Task: estimate the r2SCAN+rVV10 result for the band of the antisymmetric Ge-Si stretch of Si bonded to two Cl and two Ge (one mode per cell) at the reacting site after the step SiCl2(g) → SiCl2* (at the two atoms of one dimer (bare Ge and bare Ge)) on otherwise H-covered Si(001)-2×1 (2.4 nm² cell) (remark: not checked against measurements; this method's intensities are noisy on Si and Ge, and weak ones by twofold or more; the product may have lower forms).
Answer: IIR per cell (E ⊥ surface) 0.0 km/mol

Q: What does r2SCAN+rVV10 give for the band of the rock of CH3 bonded to N (the 2nd highest in wavenumber of 4 such; 2 modes per cell) at the reacting site before the step O-H* + O-SiMe2(NMe2)* → (O)2SiMe2* + HNMe2 (earlier: SiMe2(NMe2)2 binds at O-H and loses NMe2 as HNMe2) on amorphous SiO₂ surface with 4.1 OH groups per nm² (slab model with a cell area of 1.5 nm²) (remark: not checked against measurements; one small patch, and a learned potential made the glass)?
A: The IIR per cell (E ⊥ surface) is 48 km/mol.